DFT results

Calculations on the reaction MoCp(CO)2(NO)* → MoCp(CO)2* + NO* on Mo(110) precovered with 11.4 O per nm² (1.75 nm² cell) with rev-vdW-DF2 (remark: the layer has a lower arrangement that the search missed; the layer rearranges into a higher form than its reference, and a lower one may exist) yield a length of the breaking Mo-N bond in the transition state of 2.92 Å, a magnitude of the imaginary vibrational wavenumber at the saddle point, slab kept rigid of 112 cm-1, a net QTAIM charge on the adsorbate in the transition state of -1.12 e and an E_ZPE(TS) − E_ZPE(IS) of -0.01 eV. With rev-vdW-DF2, we obtain for the reaction Mo((CH3)3CN)2(N(CH3)2)2* + H* → Mo((CH3)3CN)2(N(CH3)2)* + HN(CH3)2* on Si-terminated Mo5Si3(110) (remark: the saddle is only one stage's, and another may be higher; DFT didn't follow the whole path) a length of the breaking Mo-N bond in the transition state of 2.10 Å, a length of the forming N-H bond in the transition state of 1.51 Å, a magnitude of the imaginary vibrational wavenumber at the saddle point, slab kept rigid of 1150 cm-1, a net QTAIM charge on the adsorbate in the transition state of -0.18 e and an E_ZPE(TS) − E_ZPE(IS) of -0.07 eV.